Calculated properties

Q: What does r2SCAN give for YZr2Ga9 in P4/mmm?
A: The permittivity at 633 nm (ε1) is -3.3 and the permittivity at 633 nm (ε2) is 24.